DFT results

A neutral vacancy on the palladium sublattice (13-fold site) in Pd4Sn [Fdd2, no. 43] (30-atom supercell) was studied in DFT-r2SCAN, where its electronic density of states near the Fermi level (within about 0.4 eV) equals 0.555 states/eV per atom.

Pt2Te [P63/mmc, no. 194] was studied in WC, where its electronic density of states near the Fermi level (within about 0.4 eV) equals 0.472 states/eV per atom.